| compound | space group | method | bulk modulus K [GPa] |
|---|---|---|---|
| Sr3Cu2In3 | No. 63 | r²SCAN | 39 |
| Sc4TcGa | No. 216 | r²SCAN | 78 |
| Cs3CdTe3 | No. 2 | r²SCAN+rVV10 | 13 |
| Al4Sb3As | P-43m | r²SCAN+rVV10 | 61 |
| SrGdBi | No. 139 | GGA-PBEsol | 37 |
| LiBaYTe3 | No. 63 | r²SCAN+rVV10 | 37 |
| Th2Tl | No. 140 | r²SCAN | 70 |
| LaCu4Zn8 | I4/mmm | r²SCAN | 103 |
| Cu2AuAsTe4 | I-42m | r²SCAN+rVV10 | 60 |
| Mg5GaSn | No. 12 | r²SCAN | 49 |
| CaLa2WO7 | No. 14 | r²SCAN+rVV10 | 108 |
| Sc10As3Te3 | No. 189 | GGA-PBEsol | 87 |